Simulation summary

[r2SCAN+D4] Bi8 Te3 (R-3m): ΔH_f = -0.12 eV/atom
[r2SCAN meta-GGA] Ba3Se2O9 (P63/mmc): mass density = 5.99 g/cc, ΔE vs. competing phases = 102 meV/atom, cohesive energy (E_coh) = 4.50 eV/atom
[r2SCAN+rVV10] As1 In1 Te1 Zn1 (Pmm2): G-modulus = 26 GPa, Young's modulus = 66 GPa
[r2SCAN meta-GGA] B1 N1 Zr2 (P4/mmm): volume per atom = 13.3 Å3/atom
[DD-r2SCANH with spin-orbit coupling] Hf1 O6 Si2 (C2/c): calculated energy band gap = 8.42 eV
[r2SCAN+rVV10] Sn5SbTe4 (I4/m): G-modulus = 25 GPa, Young's modulus = 64 GPa
[a learned potential, on slabs that it relaxed and DFT didn't] Fe7 Mn6 (C2/m): average surface energy of the equilibrium crystal shape from slabs relaxed with a machine-learned potential rather than DFT = 2.451 J/m2, percentage area of the dominant form in the equilibrium habit, from slabs optimised with a machine-learned interatomic potential and not DFT = 11 %, Wulff shape flatness (MLIP-relaxed slabs, no DFT relaxation) = 1.02, elongation of the Wulff construction from slabs optimized with a machine learning interatomic potential but not with DFT = 1.01, Wulff shape sphericity (MLIP-relaxed slabs, no DFT relaxation) = 0.96
[r2SCAN meta-GGA] Fe3 Pd13 (Im-3m): calculated energy band gap = 0.00 eV